Computed values

[DFT-PBEsol] Hf2FePb (#63): density of states within about 0.2 eV of the Fermi energy = 0.654 states/eV per atom, spin polarization near the Fermi level = -7.33 %, largest local magnetic moment (spin contribution) = 0.940 μB
[DFT (LDA)] SnSiC2 (Pmm2) (remark: doubtful): mean carrier speed at the Fermi energy = 6.095 10⁵ m/s
[r2SCAN+rVV10] TiNi5Cu2 (I4/mmm), -0.8% biaxial strain in the (001) plane (remark: doubtful: the average over energy may be far from the value at the Fermi level itself, and can even change the other way): density of states within about 0.2 eV of the Fermi energy = 0.701 states/eV per atom
[DFT-r2SCAN] ordered IrNiCuAl0.5Ga2.5 (#107), at 16 GPa: density of states within about 0.4 eV of the Fermi energy = 0.249 states/eV per atom
[DFT (LDA)] ZnRhTe (#216), on the lattice of MnRhTe: computed VBM–CBM gap = 0.00 eV
[DFT-PBEsol] CrHfCN (#43) (remark: doubtful: it relaxed to a cell whose proportions differ from the given one's by over 8%): net magnetic moment μ = 0.57 μ_B/atom
[DFT-PBEsol] Ag7Ge (Fm-3m), on the lattice of Pd7Ge: density of states within about 0.2 eV of the Fermi energy = 0.246 states/eV per atom
[DFT-PBEsol] Cr9Ir (C2/m) (remark: doubtful): density of states within about 0.2 eV of the Fermi energy = 0.847 states/eV per atom, spin polarization near the Fermi level = 26.56 %, largest local magnetic moment (spin contribution) = 0.931 μB